First-principles data

Compound; Space group; Case; Functional; Remark; Result
cubic K2TaRuO6; Fm-3m; -; DFT (r2SCAN); "not the ground state; doubtful: the cells may be in different spin or electronic states, so their differences needn't come from the stated change"; N(E) within ~0.2 eV of EF 0.177 states/eV per atom
tetragonal Ti3Pd2Zn; P4mm; -; optB86b-vdW; -; "N(E) within ~0.2 eV of EF 0.839 states/eV per atom; spin polarisation near the Fermi level -8.99 %; highest spin moment of any atom 0.489 μ_B"
Nb3FeRh2; P4/mmm; -; PBEsol+SOC; -; "N(E) within ~0.2 eV of EF 1.022 states/eV per atom; highest spin moment of any atom 0.394 μ_B; max. abs. orbital moment on a single atom 0.019 μ_B"
tetragonal TiPd2Cu; I4/mmm; -; DFT-PBEsol; -; "N(E) within ~0.2 eV of EF 0.466 states/eV per atom; Fermi velocity averaged over the Fermi surface 4.164 10⁵ m/s; arithmetic mean of the Voigt and Reuss shear moduli 81.64 GPa; E_Hill 214.7 GPa; stiffness matrix element C11 258.5 GPa; stiffness matrix element C12 166.0 GPa"
orthorhombic ordered Ta1.5Nb0.5WRu; Pmm2; -; HISS+SOC; -; N(E) within ~0.2 eV of EF 0.208 states/eV per atom
tetragonal BaZnIn3; I4mm; -; DFT-PBEsol; -; "N(E) within ~0.2 eV of EF 0.360 states/eV per atom; direction-averaged Drude plasma frequency 5.058 eV; Drude ħω_p (ab-plane component) 5.434 eV; direction-averaged ρλ 16.82 10⁻¹⁶ Ω m²; ab-plane ρ × λ 14.92 10⁻¹⁶ Ω m²"
cubic FeIr7; Fm-3m; at 15 GPa; DFT (r2SCAN); not the ground state; "N(E) within ~0.2 eV of EF 0.686 states/eV per atom; spin polarisation near the Fermi level 0.92 %; highest spin moment of any atom 3.438 μ_B"
cubic CoV; Pm-3m; -; hybrid DFT (HSE06); -; "N(E) within ~0.2 eV of EF 0.231 states/eV per atom; spin polarisation near the Fermi level 65.23 %; highest spin moment of any atom 1.853 μ_B"